Compound  Symmetry  Case  Functional  Remark  Result
(CH₃)₂NNH₂(ads) → CH₃N(CH₂)NH₂(ads) + H(ads) on the W(110) surface  -  -  r²SCAN+rVV10//rev-vdW-DF2  not checked against measurements  surface reaction energy ΔE, each adsorbate in its own cell -1.06 eV
W₂C  P3̄1m  H interstitial migration, without tunneling correction, along the fastest diffusion direction, parallel to the (001) plane, p(H₂) = 1 bar, dilute-solution approximation, compound formation ignored  r²SCAN + harmonic transition-state theory  not checked against measurements; reaching this path from the most stable site may cost more  log10 permeability in atoms/(m·s) at 100 °C 5.5; log10 permeability in atoms/(m·s) at 400 °C 11.5; log10 permeability in atoms/(m·s) at 800 °C 14.2
Ru  P6₃/mmc  random substitution of ruthenium by aluminum, mean over directions with stationary atoms, 6.2 defects for every 100 sites of the host lattice  LDA + Kubo-Greenwood on PBEsol geometries  not checked against measurements  ρ_res 42.3 μΩ-cm; ρ_res/c (c = defect concentration) 6.8 μΩ cm per % of sites
gaseous Mo(MeCp)(CO)2(NO)  -  name: dicarbonyl(methylcyclopentadienyl)(nitrosyl)molybdenum  PBE0-D3(BJ)//ωB97X-D3(BJ)  not checked against measurements  vertical electron affinity EA_v 0.26 eV; adiabatic electron affinity Eea 0.88 eV; VDE (anion) 1.62 eV
the fourth transition state in the aqueous cleavage of the Si-Si bond of SiF-Si at a corner of a ten-atom cage cut from silicon and capped with H, as on a (111) face (a cluster model of silicon) by F⁻  -  3 further explicit waters, etchant at 1 mol/L, associative path; at this point: H transfer  B3LYP-D4/C-PCM  -  Si–Si_LG distance (LG: leaving group) 4.224 angstrom; imag. freq. (abs. value) 868 cm⁻¹
an isolated pair of neutral La and Lu atoms  -  lowest electronic state found, spin-unrestricted  scalar-relativistic Hartree-Fock  unlike r2SCAN's  number of excess majority-spin electrons at a distance of 0.45 Å 2; number of excess majority-spin electrons at a distance of 0.6 Å 2; number of excess majority-spin electrons at a distance of 0.7 Å 2; number of excess majority-spin electrons at a distance of 0.8 Å 4; number of excess majority-spin electrons at a distance of 1.2 Å 4; number of excess majority-spin electrons at a distance of 2 Å 4
a-InGaZnO₄ (6.9 OH/nm²)  -  reaction SiMe3(NMe2) → SiMe3* + NMe2* (SiMe3(NMe2) = (dimethylamino)trimethylsilane), 1.16 nm² periodic slab, gas held at 10 Pa  transition-state theory on rev-vdW-DF2//r²SCAN+rVV10  this method missed its lab check on sticking probabilities; a lower path may exist; one patch of a glass that a learned potential made; the product can fall back, so it assumes a further step that takes 1 s; the slab has a lower form; with estimated vibrations  log10(r_net / s⁻¹) per site at 150 °C, competing reactions neglected -4.3; log10(r_net / s⁻¹) per site at 250 °C, competing reactions neglected -4.6; log10(r_net / s⁻¹) per site at 350 °C, competing reactions neglected -6.4; log10(r_net / s⁻¹) per site at 450 °C, competing reactions neglected -7.9
Ge  Fd-3m  interstitial Li at the coherent twin boundary on (111), charge +1, relative to its lowest site in the bulk  HSE06 on r²SCAN geometries (VASP)  not checked against measurements; the reference site may not be converged  E_seg (0.0 Å from the fault midplane, coordinated by 6 Ge) -0.085 eV